First-principles data

HSE12 predicts that the (010) facet of Pb<sub>3</sub>SeTe<sub>2</sub> [No. 59] (film 9.5 angstroms in thickness) has an ionization potential of 4.88 eV.

r²SCAN+D3(BJ) predicts that a neutral vanadium-site vacancy in VAl<sub>4</sub>O<sub>7</sub> [No. 63] (48-atom cell, μ<sub>i</sub> = μ<sub>i</sub>(pure element)) has a defect formation enthalpy ΔH<sub>f</sub> of 3.19 eV.

r²SCAN-L gives a magnesium atom occupying a tantalum lattice site in 2H-TaS<sub>2</sub> (1 out of 8) (remark: doubtful: it includes the strain energy of another functional's geometry) a substitution energy E<sub>sub</sub> of 1.88 eV.

HSE gives the (11-20) facet of NaMgCuF<sub>6</sub> [No. 149] (film 10.3 angstroms in thickness) (remark: doubtful: the run may have ended in a false, metastable or unconverged electronic or spin state) a surface energy of 0.72 J m⁻².

DFT-LDA gives Mg14GaSn [P-6m2] an electronic DOS in a window of about ±0.4 eV centered on the Fermi energy of 0.420 states/eV per atom.

GGA-PBEsol gives a zinc atom occupying a boron lattice site in AgBGeO<sub>4</sub> [No. 82] (1 out of 4) (remark: doubtful: the moment doesn't fit the electron count, so bands are partly filled on this k-mesh) a total spin moment per cell of 0.774 μB and a largest local magnetic moment (spin contribution) of 0.104 μB.

MN15 gives SrPbBaBN<sub>3</sub> [No. 139] a median optical excitation energy of 6.208 eV.

r²SCAN+D3(BJ) gives the (100) facet of Cd<sub>3</sub>Hg<sub>2</sub>S<sub>4</sub>Se [No. 119] (film 8.3 angstroms in thickness) an ionization potential of 5.79 eV.

HSE gives the (010) surface of La6PtSe5 [C2/m] (19.1 Å film) a theoretical electronic band gap of 0.00 eV.

HSE predicts that a mercury atom occupying a gallium lattice site in GaAlB<sub>2</sub>As<sub>4</sub> [No. 38] (1 out of 4) (remark: doubtful: it includes the strain energy of another functional's geometry) has a substitution energy E<sub>sub</sub> of 1.83 eV.

r²SCAN gives Ti<sub>3</sub>Te [No. 223] an enthalpy of formation of -0.39 eV atom⁻¹.

r²SCAN predicts that hexagonal LaCl<sub>3</sub> [No. 176] has a polycrystalline shear modulus in the Voigt-Reuss-Hill approximation of 18.56 GPa, an E<sub>Hill</sub> of 47.44 GPa, a C<sub>11</sub> of 49.19 GPa, a C<sub>12</sub> of 19.38 GPa, a C<sub>13</sub> of 31.05 GPa and a C<sub>33</sub> of 72.40 GPa.

OFR2 gives MgScTi<sub>4</sub>Co<sub>6</sub> [No. 139] a magnetic moment per atom of 0.26 μB/atom.

DFT-LDA predicts that TiNi<sub>5</sub> [No. 65] (remark: doubtful: it includes the strain energy of another functional's geometry) has an enthalpy of formation of -0.33 eV atom⁻¹.

HISS gives a sulfur atom occupying an oxygen lattice site (site 2 of 3) in double perovskite LiLa<sub>2</sub>MoO<sub>6</sub> (1 out of 24) a theoretical largest E<sub>g</sub> near the Fermi energy of 2.760 eV, a theoretical electronic gap between occupied and empty levels of 2.760 eV, a total spin moment per cell of 4 μB and a largest local magnetic moment (spin contribution) of 0.588 μB.

PET-MAD-S 1.6 (machine-learned potential) gives the (001) surface of SrCu2In5 [C2/m] (12.1 Å film) a surface energy of 0.74 J m⁻².